r2SCAN meta-GGA gives the (100) surface of Hf5TiN5 (C2/m) (4.7 Å film) a work function of 3.3 eV. HSE03 gives the (0001) surface of TaW2Mo2 (R-3m) (4.6 Å film) a work function of 3.9 eV. HSE06 hybrid DFT gives a (110)-oriented CrV2Ti surface (P4/mmm, #123) (8.3 Å film) a work function of 4.7 eV. HISS predicts that a (10-10)-oriented AlZnAg2Y4 surface (R-3m, #166) (4.4 Å film) has a work function of 3.2 eV. DFT (PBEsol) gives a (100)-oriented InNi3 surface (I4/mmm, #139) (7.5 Å film) a work function of 4.7 eV. MS-PBEl predicts that a (010)-oriented Au4TiMg surface (Cmmm, #65) (12.9 Å film) has a work function of 4.9 eV. r2SCAN meta-GGA predicts that the (010) surface of Ca2LaIr (Pnma) (9.6 Å film) has a work function of 2.6 eV. DFT (PBEsol) gives the (11-20) surface of CoPt2Cu2 (R3m) (6.7 Å film) a work function of 4.8 eV.